According to PBEsol, the band of the symmetric Si-H stretch of SiH2 bonded to Si (one mode per cell) at the reacting site after the step Si2H6(g) → Si2H5* + H* (at the two atoms of one dimer (bare Si and bare Si)) on bare silicon (001) surface with a 2×1 reconstruction (cell area 2.4 nm²) (remark: not checked against measurements; the product may have lower forms) has an infrared intensity (per cell, field normal to the surface) of 0.1 km/mol.
According to r2SCAN+rVV10, the band of the skeletal bend at Si bonded to three Cl and O (mixed with the antisymmetric Si-Cl stretch of Cl bonded to Si; bend of OH bonded to Hf; one mode per cell) at the reacting site after the step Hf-O-H* + SiCl4 → Hf-O-SiCl3* + HCl (earlier: HfCl4 binds at O-H and loses Cl as HCl, then H2O replaces the grafted group's Cl with OH, releasing HCl (three times)) on (101)-oriented alpha-cristobalite SiO2 with 4.9 Q3 Si-OH surface sites per nm² (cell area 1.6 nm²) (remark: not checked against measurements; the product may have lower forms) has an infrared intensity (per cell, field normal to the surface) of 140 km/mol.
According to PBEsol, the band of the skeletal bend at CH bonded to two C and Hf (mixed with the skeletal bend at Hf bonded to six C and four O; bend of CH bonded to two C and Hf; the higher in wavenumber of 2 such; one mode per cell) at the reacting site after the step O-H* + Hf(MeCp)2Me(OMe) → O-Hf(MeCp)2(OMe)* + CH4 on hydroxyl-covered (0001) face of alpha-Al2O3 with 15.3 bridged OH groups/nm² (cell area 1.4 nm²) (remark: not checked against measurements; the product may have lower forms) has an infrared intensity (per cell, field normal to the surface) of 0.0 km/mol.
According to PBEsol, the band of the symmetric C-H stretch of CH3 bonded to Si (3 modes per cell) at the reacting site after the step N-H* + SiMe3Cl → N-SiMe3* + HCl on β-Si3N4(0001) with 6.0 NH2/nm² and 6.0 NH/nm² (cell area 1.5 nm²) (remark: not checked against measurements; the product may have lower forms) has an infrared intensity (per cell, field normal to the surface) of 3.8 km/mol.